compound & space group & system & method & remark & result \\
\hline
Ge2As2Te5 & P-3m1 & -3% biaxial (0001) strain at constant perpendicular cell length & DFT (LDA) & - & energy relative to the unstrained cell 20.65 meV/atom; mean in-plane stress, positive in tension -3.958 GPa \\
SnGeSi6O16 & C2 & +2% biaxial (010) strain at constant perpendicular cell length & DFT-PBEsol & - & energy relative to the unstrained cell 1.011 meV/atom; mean in-plane stress, positive in tension 0.770 GPa \\
InSc2N3 & I4/mmm & +0.75% [110] uniaxial strain & MACE-MPA-0+D3(BJ) (machine-learned potential) & - & energy relative to the unstrained cell 0.585 meV/atom; uniaxial stress, positive in tension 2.100 GPa \\
SrPbCl4 & R-3m & +1.5% uniaxial strain along [11-20] & DFT (LDA) & - & energy relative to the unstrained cell 0.594 meV/atom; uniaxial stress, positive in tension 0.484 GPa \\
monoclinic hafnium(IV) oxide & P21/c & (001) biaxial strain, ε = -1% & PET-OMat-S (machine-learned potential) & - & energy relative to the unstrained cell 2.890 meV/atom; mean in-plane stress, positive in tension -4.067 GPa \\
Pb2Cs2Cl3Br3 & P-4m2 & (001) biaxial strain, ε = +2% & DFT-PBE & doubtful & energy relative to the unstrained cell 4.322 meV/atom \\
Zn3HgS4 & P-4m2 & (001) biaxial strain, ε = +1.2% & CHGNet 0.3.0 (machine-learned potential) & - & energy relative to the unstrained cell 0.865 meV/atom; mean in-plane stress, positive in tension 0.560 GPa \\
GaBNP & P-6m2 & (0001) biaxial strain, ε = +2.4% & CHGNet 0.3.0+D3(BJ) (machine-learned potential) & - & energy relative to the unstrained cell 20.31 meV/atom; mean in-plane stress, positive in tension 8.598 GPa \\
zinc-blende AlP & F-43m & -2.4% biaxial strain in the (110) plane & TPSS & - & energy relative to the unstrained cell 13.47 meV/atom; mean in-plane stress, positive in tension -4.368 GPa \\
GaAl3Cd2S8 & C2 & +4.5% biaxial (010) strain at constant perpendicular cell length & DFT-r2SCAN & - & energy relative to the unstrained cell 23.94 meV/atom; mean in-plane stress, positive in tension 3.623 GPa \\
AlRu2Ta & P4/mmm & +1.5% [100] uniaxial strain & PET-OMAD-S (machine-learned potential) & - & energy relative to the unstrained cell 3.046 meV/atom; uniaxial stress, positive in tension 4.531 GPa \\
MoW & Cmmm & (010) biaxial strain, ε = -0.75% & PW91 & doubtful & energy relative to the unstrained cell 2.621 meV/atom \\